Computed values

Q: What does optB86b-vdW give for Hf substituting for Ti (site 2 of 3) in Ti5Ru6Zn [C2/m] (1 in 10)?
A: The density of states within about 0.4 eV of the Fermi level is 0.505 states/eV per atom.

Q: What does WC give for S substituting for N in In5N2As3 [Cm] (1 in 6)?
A: The density of states within about 0.4 eV of the Fermi level is 0.132 states/eV per atom.

Task: estimate the HSE06 hybrid DFT result for TiMo₃N₄ [P6₃/mmc].
Answer: bulk modulus 371 GPa

Task: estimate the r2SCAN meta-GGA result for CrNi₆Sn [P4/mmm].
Answer: lattice constant a 3.613 Å and lattice constant c 7.193 Å